DFT results

At the MS-PBEl level, LaRu2Zn2C (P4/mmm) shows a DOS near E$_F$ (about ±0.4 eV) of 0.463 states/eV per atom.

According to DFT-r2SCAN, Ag$_4$Al$_3$ (No. 8) has an a of 5.045 angstrom, a unit-cell edge length b of 2.929 angstrom, a cell length c of 15.82 angstrom, a theoretical density of 7.319 g/cc, a mean nearest-neighbour distance of 2.776 angstrom and a mean interatomic distance between aluminum and its 12 nearest neighbouring atoms of 2.846 angstrom.